| Formula | System | Functional | Remark | Result |
|---|---|---|---|---|
| amorphous carbon-doped silicon oxide (SiCOH) with a methyl/Si molar ratio of one third (represented by Si₃₀C₁₀O₅₅H₃₀) | one CO2 molecule, at one cell's bottleneck, in a ring of 11 Si and 11 O atoms, centred 2.1 Å from the nearest atom of the undisturbed glass, closest contact O to H 2.34 Å, at the transition state | r2SCAN+rVV10 | the glass is a bond-switching model | harmonic vibrational frequency of the guest's highest mode with the glass atoms frozen 2410 cm⁻¹; guest harm. vib. freq. (2nd highest, glass fixed) 1350 cm⁻¹; 3rd highest harmonic eigenfrequency of the guest with the glass immobilised 640 cm⁻¹; 4th highest harmonic frequency of the guest (host atoms fixed) 630 cm⁻¹; 5th highest harmonic frequency of the guest (host atoms fixed) 270 cm⁻¹; 6th highest harmonic frequency of the guest (host atoms fixed) 100 cm⁻¹ |
| SiO₂ (amorphous, low density) | one NH3 molecule, TS geometry at one supercell's bottleneck, ringed by 9 Si and 9 O atoms and centred 2.26 Å from the nearest atom of the empty host, with a closest H–O contact of 2.16 Å | r2SCAN+rVV10 | the glass is a bond-switching model; a lower path may be missing | 7th highest harmonic frequency of the guest (host atoms fixed) 390 cm⁻¹; 8th highest harmonic frequency of the guest (host atoms fixed) 360 cm⁻¹; 9th highest harmonic frequency of the guest (host atoms fixed) 310 cm⁻¹; 10th highest harmonic frequency of the guest (host atoms fixed) 230 cm⁻¹; 11th highest harmonic frequency of the guest (host atoms fixed) 190 cm⁻¹ |
| organosilicate glass (SiCOH) with one methyl group to each Si (modelled as Si22C22O33H66) | one Xe atom, at one cell's bottleneck, centred 1.53 Å from the nearest atom of the undisturbed glass, closest contact Xe to H 2.87 Å, at the transition state | r2SCAN+rVV10 | the glass is a bond-switching model; what the saddle joins is unconfirmed; one of the path's saddles is unconfirmed, so the barrier may be too low; a lower path may be missing; the top is approximate, as no saddle converged | harmonic vibrational frequency of the guest's highest mode with the glass atoms frozen 90 cm⁻¹; guest harm. vib. freq. (2nd highest, glass fixed) 60 cm⁻¹ |
| amorphous HfSiO4 | one H2O molecule, at one cell's lowest site, centred 2.01 Å from the nearest atom of the undisturbed glass, closest contact H to O 1.41 Å, at rest | r2SCAN+rVV10 | a learned potential made the glass; bonds of the glass change; for the intact gas, which may also react with the glass | 7th highest harmonic frequency of the guest (host atoms fixed) 450 cm⁻¹; 8th highest harmonic frequency of the guest (host atoms fixed) 350 cm⁻¹; 9th highest harmonic frequency of the guest (host atoms fixed) 200 cm⁻¹ |
| trigonally bonded (sp²) a-BN | one Kr atom, transition structure at the limiting constriction of one cell, 7 B/7 N ring, centered 0.92 Å from the closest atom of the pristine network, d_min(Kr–B) = 1.93 Å | r2SCAN+rVV10 | the glass is a bond-switching model; bonds of the glass change | harmonic vibrational frequency of the guest's highest mode with the glass atoms frozen 310 cm⁻¹; guest harm. vib. freq. (2nd highest, glass fixed) 180 cm⁻¹ |
| Si₂₇C₁₈O₄₅H₅₄ model of porous organosilicate glass (SiCOH) with two methyls for every three silicon atoms | one Ar atom, static geometry at the minimum-energy site of one simulation cell, centre 2.88 Å from the closest atom of the guest-free glass, closest contact Ar···H = 3.01 Å | r2SCAN+rVV10 | the glass is a bond-switching model | harmonic vibrational frequency of the guest's highest mode with the glass atoms frozen 40 cm⁻¹; guest harm. vib. freq. (2nd highest, glass fixed) 30 cm⁻¹ |
| SiOCN glass (H atomic fraction 11%, model stoichiometry Si₄₀O₄₀N₁₈C₁₀H₁₄) | one HCl molecule, at one cell's bottleneck, in a ring of 8 Si, 1 C, 2 N and 5 O atoms, centred 2.19 Å from the nearest atom of the undisturbed glass, closest contact H to H 2.09 Å, at the transition state | r2SCAN+rVV10 | the glass is a bond-switching model; for the intact gas, which may also react with the glass | harmonic vibrational frequency of the guest's highest mode with the glass atoms frozen 2890 cm⁻¹; guest harm. vib. freq. (2nd highest, glass fixed) 610 cm⁻¹; 3rd highest harmonic eigenfrequency of the guest with the glass immobilised 250 cm⁻¹; 4th highest harmonic frequency of the guest (host atoms fixed) 200 cm⁻¹; 5th highest harmonic frequency of the guest (host atoms fixed) 170 cm⁻¹ |
| hydrogenated amorphous carbon (a-C:H) with 36% H (modelled as C96H54) | one N2 molecule, at one cell's lowest site, centred 2.33 Å from the nearest atom of the undisturbed glass, closest contact N to H 2.41 Å, at rest | r2SCAN+rVV10 | the glass is a bond-switching model; for the intact gas, which may also react with the glass | harmonic vibrational frequency of the guest's highest mode with the glass atoms frozen 2470 cm⁻¹; guest harm. vib. freq. (2nd highest, glass fixed) 180 cm⁻¹; 3rd highest harmonic eigenfrequency of the guest with the glass immobilised 160 cm⁻¹; 4th highest harmonic frequency of the guest (host atoms fixed) 130 cm⁻¹; 5th highest harmonic frequency of the guest (host atoms fixed) 110 cm⁻¹; 6th highest harmonic frequency of the guest (host atoms fixed) 60 cm⁻¹ |
| hydrogenated amorphous silicon, with 10% H (modelled as H12Si108) | one H2O molecule, at one cell's bottleneck, in a ring of 8 Si atoms, centred 1.77 Å from the nearest atom of the undisturbed glass, closest contact O to Si 1.91 Å, at the transition state | r2SCAN+rVV10 | a learned potential made the glass; bonds of the glass change; for the intact gas, which may also react with the glass; a lower path may be missing | 7th highest harmonic frequency of the guest (host atoms fixed) 350 cm⁻¹; 8th highest harmonic frequency of the guest (host atoms fixed) 280 cm⁻¹ |
| SiBCN glass (H atomic fraction 8%, model stoichiometry Si₂₈B₂₄N₅₄C₈H₁₀) | one H2 molecule, static geometry at the minimum-energy site of one simulation cell, centre 3.01 Å from the closest atom of the guest-free glass, closest contact H···N = 2.64 Å | r2SCAN+rVV10 | the glass is a bond-switching model; for the intact gas, which may also react with the glass | harmonic vibrational frequency of the guest's highest mode with the glass atoms frozen 4270 cm⁻¹; guest harm. vib. freq. (2nd highest, glass fixed) 350 cm⁻¹; 3rd highest harmonic eigenfrequency of the guest with the glass immobilised 330 cm⁻¹; 4th highest harmonic frequency of the guest (host atoms fixed) 220 cm⁻¹; 5th highest harmonic frequency of the guest (host atoms fixed) 190 cm⁻¹; 6th highest harmonic frequency of the guest (host atoms fixed) 120 cm⁻¹ |
| amorphous hydrogenated silicon carbonitride (a-SiCN:H) containing 21 at.% hydrogen (Si₄₆N₃₂C₂₆H₂₈ model) | one He atom, geometry: transition state, site: bottleneck of one cell, ring atoms: 8 Si, 4 C, 4 N, center to nearest atom of undisturbed glass: 1.65 Å, closest contact: He–H 1.86 Å | r2SCAN+rVV10 | the glass is a bond-switching model | harmonic vibrational frequency of the guest's highest mode with the glass atoms frozen 530 cm⁻¹; guest harm. vib. freq. (2nd highest, glass fixed) 240 cm⁻¹ |
| organosilicate glass (SiCOH) with CH2 as a quarter of its bridges (modelled as Si32C16O48H32) | one Ne atom, at one cell's lowest site, centred 2.73 Å from the nearest atom of the undisturbed glass, closest contact Ne to H 2.74 Å, at rest | r2SCAN+rVV10 | the glass is a bond-switching model | harmonic vibrational frequency of the guest's highest mode with the glass atoms frozen 90 cm⁻¹; guest harm. vib. freq. (2nd highest, glass fixed) 60 cm⁻¹; 3rd highest harmonic eigenfrequency of the guest with the glass immobilised 30 cm⁻¹ |
| amorphous Si₃N₄ network | one Kr atom, transition structure at the limiting constriction of one cell, 5 Si/5 N ring, centered 1.85 Å from the closest atom of the pristine network, d_min(Kr–Si) = 2.23 Å | r2SCAN+rVV10 | a learned potential made the glass; bonds of the glass change; a lower path may be missing | harmonic vibrational frequency of the guest's highest mode with the glass atoms frozen 340 cm⁻¹; guest harm. vib. freq. (2nd highest, glass fixed) 270 cm⁻¹ |
| SiO₂ glass with six Si atoms per OH group (represented by Si₃₆O₇₅H₆) | one CH4 molecule, static geometry at the minimum-energy site of one simulation cell, centre 3.14 Å from the closest atom of the guest-free glass, closest contact H···O = 2.69 Å | r2SCAN+rVV10 | the glass is a bond-switching model | harmonic vibrational frequency of the guest's highest mode with the glass atoms frozen 3140 cm⁻¹; guest harm. vib. freq. (2nd highest, glass fixed) 3130 cm⁻¹; 3rd highest harmonic eigenfrequency of the guest with the glass immobilised 3120 cm⁻¹; 4th highest harmonic frequency of the guest (host atoms fixed) 3010 cm⁻¹; 5th highest harmonic frequency of the guest (host atoms fixed) 1540 cm⁻¹; 6th highest harmonic frequency of the guest (host atoms fixed) 1540 cm⁻¹ |
| amorphous ZrO₂ network | one N2 molecule, static geometry at the minimum-energy site of one simulation cell, centre 2.21 Å from the closest atom of the guest-free glass, closest contact N···O = 2.24 Å | r2SCAN+rVV10 | a learned potential made the glass; for the intact gas, which may also react with the glass | harmonic vibrational frequency of the guest's highest mode with the glass atoms frozen 2430 cm⁻¹; guest harm. vib. freq. (2nd highest, glass fixed) 400 cm⁻¹; 3rd highest harmonic eigenfrequency of the guest with the glass immobilised 340 cm⁻¹; 4th highest harmonic frequency of the guest (host atoms fixed) 260 cm⁻¹; 5th highest harmonic frequency of the guest (host atoms fixed) 220 cm⁻¹; 6th highest harmonic frequency of the guest (host atoms fixed) 130 cm⁻¹ |
| amorphous hydrogenated silicon carbonitride (a-SiCN:H) containing 39 at.% hydrogen (Si₃₆N₂₂C₂₈H₅₄ model) | one triplet O2 molecule, geometry: transition state, site: bottleneck of one cell, ring atoms: 12 Si, 5 C, 7 N, center to nearest atom of undisturbed glass: 1.47 Å, closest contact: O–H 2.00 Å | r2SCAN+rVV10 | the glass is a bond-switching model; the search can miss sites where the gas takes an electron or reacts | harmonic vibrational frequency of the guest's highest mode with the glass atoms frozen 1580 cm⁻¹; guest harm. vib. freq. (2nd highest, glass fixed) 270 cm⁻¹; 3rd highest harmonic eigenfrequency of the guest with the glass immobilised 250 cm⁻¹; 4th highest harmonic frequency of the guest (host atoms fixed) 190 cm⁻¹; 5th highest harmonic frequency of the guest (host atoms fixed) 160 cm⁻¹ |
| amorphous Si-O-C network in which 9% of the atoms are C and none are H (model stoichiometry Si₄₂C₁₀O₆₄) | one Cl2 molecule, TS geometry at one supercell's bottleneck, ringed by 9 Si and 9 O atoms and centred 2.43 Å from the nearest atom of the empty host, with a closest Cl–O contact of 2.63 Å | r2SCAN+rVV10 | the glass is a bond-switching model; for the intact gas, which may also react with the glass | harmonic vibrational frequency of the guest's highest mode with the glass atoms frozen 560 cm⁻¹; guest harm. vib. freq. (2nd highest, glass fixed) 220 cm⁻¹; 3rd highest harmonic eigenfrequency of the guest with the glass immobilised 160 cm⁻¹; 4th highest harmonic frequency of the guest (host atoms fixed) 140 cm⁻¹; 5th highest harmonic frequency of the guest (host atoms fixed) 100 cm⁻¹ |
| amorphous Si4O5N2 | one CO2 molecule, at one cell's bottleneck, in a ring of 7 Si, 3 N and 4 O atoms, centred 2.2 Å from the nearest atom of the undisturbed glass, closest contact O to O 2.42 Å, at the transition state | r2SCAN+rVV10 | a learned potential made the glass; for the intact gas, which may also react with the glass | harmonic vibrational frequency of the guest's highest mode with the glass atoms frozen 2420 cm⁻¹; guest harm. vib. freq. (2nd highest, glass fixed) 1350 cm⁻¹; 3rd highest harmonic eigenfrequency of the guest with the glass immobilised 610 cm⁻¹; 4th highest harmonic frequency of the guest (host atoms fixed) 530 cm⁻¹; 5th highest harmonic frequency of the guest (host atoms fixed) 350 cm⁻¹; 6th highest harmonic frequency of the guest (host atoms fixed) 340 cm⁻¹ |
| hydrogenated amorphous silicon carbide (a-SiC:H, 42 at.% H, Si₄₀C₄₄H₆₀ cell) | one NH3 molecule, transition state with a closest contact of 1.69 Å between two H atoms, at the bottleneck of one cell, centered 1.47 Å from the nearest atom of the glass before insertion | r2SCAN+rVV10 | the glass is a bond-switching model; a lower path may be missing | harmonic vibrational frequency of the guest's highest mode with the glass atoms frozen 3600 cm⁻¹; guest harm. vib. freq. (2nd highest, glass fixed) 3530 cm⁻¹; 3rd highest harmonic eigenfrequency of the guest with the glass immobilised 3430 cm⁻¹; 4th highest harmonic frequency of the guest (host atoms fixed) 1640 cm⁻¹; 5th highest harmonic frequency of the guest (host atoms fixed) 1610 cm⁻¹; 6th highest harmonic frequency of the guest (host atoms fixed) 1120 cm⁻¹ |
| amorphous Al₂O₃ network | one He atom, transition structure at the limiting constriction of one cell, 5 Al/5 O ring, centered 1.76 Å from the closest atom of the pristine network, d_min(He–Al) = 1.86 Å | r2SCAN+rVV10 | a learned potential made the glass | harmonic vibrational frequency of the guest's highest mode with the glass atoms frozen 810 cm⁻¹; guest harm. vib. freq. (2nd highest, glass fixed) 470 cm⁻¹ |